Computed values

Within HSE06 hybrid DFT, H₄FeMnO₄ (P2/m, No. 10) (remark: not the ground state) is found to have a calculated E_gap of 2.48 eV.